Calculated properties

| compound | symmetry | method | result |
|---|---|---|---|
| orthorhombic Cu₂Nb₃Se₆ | Cmc2₁, No. 36 | r²SCAN+rVV10 | density 6.75 g/cc; signed distance to the hull of all other phases (positive above) 1 meV/atom; E_coh 4.91 eV atom⁻¹; DOS(EF) 0.32 per eV per atom |
| Li2GaBO4 | I-4 | DFT-r2SCAN | density 3.70 g/cc; E_coh 5.30 eV atom⁻¹ |